Formula, Case, Method, Remark, Result
pair of neutral Mn and Ge atoms in vacuum, "lowest electronic state found, relative to the separated-atom limit", scalar-relativistic r2SCAN, not checked against measurements, interatomic potential energy U(r) at r = 0.25 Å 8478.8 eV; interatomic potential energy U(r) at r = 0.3 Å 5509.7 eV; interatomic potential energy U(r) at r = 0.35 Å 3792.5 eV; interatomic potential energy U(r) at r = 0.4 Å 2600.4 eV; interatomic potential energy U(r) at r = 0.45 Å 1792.9 eV; interatomic potential energy U(r) at r = 0.5 Å 1270.9 eV
pair of neutral Se and Sn atoms in vacuum, "lowest electronic state found, relative to the separated-atom limit", scalar-relativistic MP2, not checked against measurements, interatomic potential energy U(r) at r = 2 Å -3.141 eV; interatomic potential energy U(r) at r = 2.2 Å -4.534 eV
pair of neutral Ar and Mn atoms in vacuum, "lowest electronic state found, relative to the separated-atom limit", scalar-relativistic r2SCAN, not checked against measurements, interatomic potential energy U(r) at r = 1.1 Å 48.72 eV; interatomic potential energy U(r) at r = 1.2 Å 33.17 eV; interatomic potential energy U(r) at r = 1.3 Å 22.80 eV; interatomic potential energy U(r) at r = 1.4 Å 15.80 eV; interatomic potential energy U(r) at r = 1.5 Å 11.10 eV; interatomic potential energy U(r) at r = 1.6 Å 7.606 eV
an isolated pair of neutral Tc and Ba atoms, "lowest electronic state found, relative to the separate atoms", scalar-relativistic CCSD(T), not checked against measurements, interatomic potential energy U(r) at r = 1.5 Å 28.30 eV; interatomic potential energy U(r) at r = 1.6 Å 17.12 eV; interatomic potential energy U(r) at r = 1.8 Å 5.350 eV
pair of neutral Zn and W atoms in vacuum, "lowest electronic state found, relative to the separated-atom limit", scalar-relativistic LDA, "not checked against measurements; lacks spin-orbit coupling, which matters here", interatomic potential energy U(r) at r = 1.6 Å 10.65 eV; interatomic potential energy U(r) at r = 1.8 Å 4.074 eV; interatomic potential energy U(r) at r = 2 Å 0.860 eV; interatomic potential energy U(r) at r = 2.2 Å -0.513 eV; interatomic potential energy U(r) at r = 2.4 Å -0.994 eV
pair of neutral Te and Ir atoms in vacuum, "lowest electronic state found, relative to the separated-atom limit", scalar-relativistic LDA, not checked against measurements, interatomic potential energy U(r) at r = 0.4 Å 8583.4 eV; interatomic potential energy U(r) at r = 0.45 Å 5964.1 eV; interatomic potential energy U(r) at r = 0.5 Å 4289.7 eV; interatomic potential energy U(r) at r = 0.6 Å 2379.6 eV; interatomic potential energy U(r) at r = 0.7 Å 1367.7 eV; interatomic potential energy U(r) at r = 0.8 Å 808.4 eV
pair of neutral Na and Ba atoms in vacuum, "lowest electronic state found, relative to the separated-atom limit", scalar-relativistic MP2, not checked against measurements, interatomic potential energy U(r) at r = 0.2 Å 10688.1 eV; interatomic potential energy U(r) at r = 0.25 Å 6591.1 eV; interatomic potential energy U(r) at r = 0.3 Å 4385.8 eV; interatomic potential energy U(r) at r = 0.35 Å 3044.5 eV; interatomic potential energy U(r) at r = 0.4 Å 2151.5 eV; interatomic potential energy U(r) at r = 0.45 Å 1557.6 eV
an isolated pair of neutral K and Cu atoms, "lowest electronic state found, relative to the separate atoms", scalar-relativistic Hartree-Fock, not checked against measurements, interatomic potential energy U(r) at r = 0.5 Å 1051.7 eV; interatomic potential energy U(r) at r = 0.6 Å 558.1 eV; interatomic potential energy U(r) at r = 0.7 Å 308.3 eV; interatomic potential energy U(r) at r = 0.8 Å 182.4 eV; interatomic potential energy U(r) at r = 0.9 Å 114.7 eV; interatomic potential energy U(r) at r = 1 Å 74.79 eV
pair of neutral Ar and Zn atoms in vacuum, "lowest electronic state found, relative to the separated-atom limit", scalar-relativistic r2SCAN, not checked against measurements, interatomic potential energy U(r) at r = 1.8 Å 4.075 eV; interatomic potential energy U(r) at r = 2 Å 2.225 eV; interatomic potential energy U(r) at r = 2.2 Å 1.263 eV; interatomic potential energy U(r) at r = 2.4 Å 0.727 eV; interatomic potential energy U(r) at r = 2.6 Å 0.416 eV; interatomic potential energy U(r) at r = 2.8 Å 0.234 eV
pair of neutral Ar and Pt atoms in vacuum, "lowest electronic state found, relative to the separated-atom limit", scalar-relativistic r2SCAN, "not checked against measurements; lacks spin-orbit coupling, which matters here", interatomic potential energy U(r) at r = 2.8 Å -0.015 eV
an isolated pair of neutral Be and Rh atoms, "lowest electronic state found, relative to the separate atoms", scalar-relativistic LDA, not checked against measurements, interatomic potential energy U(r) at r = 0.4 Å 727.2 eV; interatomic potential energy U(r) at r = 0.45 Å 521.3 eV; interatomic potential energy U(r) at r = 0.5 Å 382.8 eV; interatomic potential energy U(r) at r = 0.6 Å 217.8 eV; interatomic potential energy U(r) at r = 0.7 Å 127.9 eV; interatomic potential energy U(r) at r = 0.8 Å 74.81 eV
pair of neutral Cl and Pb atoms in vacuum, "lowest electronic state found, relative to the separated-atom limit", scalar-relativistic MP2, "not checked against measurements; less sure, as one determinant describes the pair poorly", interatomic potential energy U(r) at r = 0.5 Å 1992.8 eV
pair of neutral Ca and Ga atoms in vacuum, "lowest electronic state found, relative to the separated-atom limit", scalar-relativistic ωB97M-V, not checked against measurements, interatomic potential energy U(r) at r = 1.8 Å 5.711 eV; interatomic potential energy U(r) at r = 2 Å 2.883 eV; interatomic potential energy U(r) at r = 2.2 Å 1.366 eV; interatomic potential energy U(r) at r = 2.4 Å 0.626 eV; interatomic potential energy U(r) at r = 2.6 Å 0.124 eV
pair of neutral Ne and Mg atoms in vacuum, "lowest electronic state found, relative to the separated-atom limit", scalar-relativistic LDA, not checked against measurements, interatomic potential energy U(r) at r = 0.8 Å 88.12 eV; interatomic potential energy U(r) at r = 0.9 Å 53.13 eV; interatomic potential energy U(r) at r = 1 Å 31.73 eV; interatomic potential energy U(r) at r = 1.1 Å 19.05 eV; interatomic potential energy U(r) at r = 1.2 Å 11.57 eV; interatomic potential energy U(r) at r = 1.3 Å 7.147 eV
pair of neutral Cd and I atoms in vacuum, "lowest electronic state found, relative to the separated-atom limit", scalar-relativistic r2SCAN, not checked against measurements, interatomic potential energy U(r) at r = 0.35 Å 9355.6 eV; interatomic potential energy U(r) at r = 0.4 Å 6517.6 eV; interatomic potential energy U(r) at r = 0.45 Å 4733.3 eV; interatomic potential energy U(r) at r = 0.5 Å 3515.9 eV; interatomic potential energy U(r) at r = 0.6 Å 1994.4 eV; interatomic potential energy U(r) at r = 0.7 Å 1163.0 eV
pair of neutral Ga and Ru atoms in vacuum, "lowest electronic state found, relative to the separated-atom limit", scalar-relativistic ωB97M-V, not checked against measurements, interatomic potential energy U(r) at r = 1.3 Å 36.06 eV; interatomic potential energy U(r) at r = 1.4 Å 22.23 eV; interatomic potential energy U(r) at r = 1.5 Å 13.06 eV; interatomic potential energy U(r) at r = 1.6 Å 7.014 eV; interatomic potential energy U(r) at r = 1.8 Å 0.859 eV; interatomic potential energy U(r) at r = 2 Å -1.275 eV